{"compound": "β-Ga2O3", "system": "sulfur dopant on an oxygen site, 3-coordinated O site (2 octahedral Ga neighbours), q = +2, off-center S, phonon–free-carrier scattering excluded, N_defect = 1×10²⁰ cm⁻³, averaged over directions", "method": "PBEsol (partly with r2SCAN force constants) + T-matrix and Boltzmann transport", "remark": "the same calculation in r2SCAN missed its lab check on dopants that give free carriers; the defect's scattering is probably a little low; probably a little high, from the phonon mesh", "relative lowering of the 300 K lattice thermal conductivity [%]": 21, "1/κ_defective − 1/κ_pristine at 300 K [m K/kW]": 16}
{"compound": "periclase (MgO)", "system": "vanadium dopant on a magnesium site, q = +1, S = 2/2, without phonon–carrier scattering, n_def = 1×10²⁰ cm⁻³", "method": "r2SCAN + T-matrix and Boltzmann transport", "remark": "this method missed its lab check on dopants that give free carriers; the defect's scattering is probably a little low; leaves out scattering by the defect's spin or reorientation", "relative lowering of the 300 K lattice thermal conductivity [%]": 11, "1/κ_defective − 1/κ_pristine at 300 K [m K/kW]": 2.2}
{"compound": "4H-SiC", "system": "interstitial nickel, 4H polytype, Q = +1 e, 1 unpaired electron(s), no phonon scattering by free carriers, 1×10²⁰ cm⁻³ of the defect, orientation-averaged", "method": "r2SCAN + T-matrix and Boltzmann transport", "remark": "this method missed its lab check on dopants that give free carriers; the defect's scattering is probably a little low; leaves out scattering by the defect's spin or reorientation; rough, as its electronic state depends on the k-points", "relative lowering of the 300 K lattice thermal conductivity [%]": 63, "1/κ_defective − 1/κ_pristine at 300 K [m K/kW]": 4.0}